First-principles data

PBEsol run on beta′-RuTa, under biaxial strain of +1% in the (001) plane finished: calculated band gap = 0.00 eV
LDA run on Zn₅MgO₆ (space group #8), under uniaxial strain of +2.4% in the [100] direction, other dimensions fixed finished: calculated band gap = 0.94 eV
LDA run on ZrAl₂SrO₆ (space group #123) finished: calculated band gap = 1.69 eV
HSE06@PBE run on BaSi₆N₈ (space group #44), sheared by +5.4% between the [001] and [010] axes finished: calculated band gap = 4.57 eV
PBE0 run on Ge₂CO₆ (space group #21) finished: calculated band gap = 6.20 eV
HSE06 run on ordered InP₀.₅As₀.₅ (space group #156) finished: calculated band gap = 0.61 eV
PBE run on ordered Hf₀.₂₅Zr₀.₇₅O₂ (space group #121) finished: calculated band gap = 4.17 eV
WC run on Al₂RhLi (space group #225) finished: calculated band gap = 0.00 eV